According to r²SCAN, Cl substituting for S (6-fold site) in Sc6ZrS8 (space group Fm-3m) (1 in 32) has an average DOS within approximately ±0.4 eV of the Fermi level of 0.496 states/eV per atom.
According to PBEsol, a substitutional Ni impurity at the Ir site (Ni_Ir) in Cu3Au-type Ir3Ti (1 in 24) has an average DOS within approximately ±0.4 eV of the Fermi level of 0.719 states/eV per atom.
According to LDA, a substitutional Bi impurity at the Sn site (Bi_Sn) in Hf-Cu-Sn compound HfCuSn (space group I4/mmm, No. 139) (1 in 10) has an average DOS within approximately ±0.4 eV of the Fermi level of 0.354 states/eV per atom.
At the PET-OMat-S (machine-learned potential) level, Hf8Si (space group I4/mmm) shows a formation energy per atom of -0.09 eV atom⁻¹.
At the HSE06 level, neutral antisite C on the Ge sublattice (C_Ge) (site 1 of 4) in Ge2Si3C2 (space group Cm, No. 8) (42-atom cell, from the pure elements) (remark: doubtful: it includes the strain energy of another functional's geometry) shows a ΔE_f of -1.33 eV.
At the PBEsol level, a (100) slab of Ag-Al compound AgAl (space group C2/m, No. 12) (4.1 Å film) shows a computed bandgap of 0.00 eV.
Experiment gives bulk ZrGe (Pnma) a band gap of 0 eV (metallic, no gap). According to r2SCAN+D3(BJ), the (110) surface of ZrGe (space group Pnma) (3.4 Å film) has a computed bandgap of 0.00 eV.
At the SG4 level, the neutral Pt vacancy (V_Pt) (7-fold site) in Ca-Pt-Zn compound Ca3Pt7Zn2 (space group C2/m, No. 12) (36-atom cell) shows an average DOS within approximately ±0.4 eV of the Fermi level of 0.502 states/eV per atom.